DFT results

Calculations on La5Mg4Ag (space group P4/mmm) with r2SCAN yield a NN La–Ag separation of 3.33 Å and a NN La–Mg separation of 3.41 Å.
Calculations on NbFeIrZn (space group F-43m) with r2SCAN yield a NN Fe–Zn separation of 2.65 Å, a NN Nb–Fe separation of 2.65 Å and a NN Nb–Ir separation of 2.65 Å.
With r2SCAN, we obtain for ordered RuGe0.5Si0.5 (space group P4/mmm) a NN Ru–Si separation of 2.54 Å and a NN Ru–Ge separation of 2.60 Å.
Calculations on Hg2SiS4 (space group I-42m) with r2SCAN+rVV10 yield a NN Si–S separation of 2.13 Å and a NN Hg–S separation of 2.55 Å.
With r2SCAN+U+rVV10, we obtain for KMnNpCl6 (space group P-31c) a NN Mn–Cl separation of 2.55 Å, a NN Np–Cl separation of 2.75 Å and a NN K–Cl separation of 3.08 Å.
Calculations on anti-Th3P4-type Nd4Bi3 with r2SCAN+rVV10 yield a NN Nd–Bi separation of 3.21 Å.
Calculations on Y2Pt8P (space group Amm2) with r2SCAN yield a NN Pt–P separation of 2.18 Å, a nearest-neighbour Pt–Pt distance of 2.65 Å and a NN Y–Pt separation of 2.96 Å.
With r2SCAN, we obtain for LaPtAl2 (space group Cmcm) a NN Pt–Al separation of 2.54 Å and a NN La–Pt separation of 3.12 Å.